DFT results

crystal	case	functional	remark	Arrhenius activation energy for reaction from the adsorbed state (250 °C) [eV]	lg(A/s⁻¹) for the forward reaction of the adsorbed reactant, T = 250 °C	log10 of the rate constant from the adsorbed state in s⁻¹ at 250 °C
clean molybdenum (110) surface	reaction C2H5O* + H2O → EtOH + OH* at a full inhibitor layer of ethanol (bound by EtOH → C2H5O* + ½ H2; 5.9 per nm²), 1.54 nm² cell, gas at 10 Pa	transition-state theory on r2SCAN+rVV10	this method missed its lab check on layers' densities and losses; a barrierless path may exist; includes a rearrangement of the surface; the reference surface relaxed to a lower form	0.01	12.9	12.8